Simulation summary

With r2SCAN+U, we obtain for Np$_2$AmO$_6$ (P$\bar{3}$m1) a spectral reflectance R(λ) at 450 nm of 15 %, a spectral reflectance R(λ) at 550 nm of 16 %, a spectral reflectance R(λ) at 633 nm of 18 % and a spectral reflectance R(λ) at 650 nm of 19 %.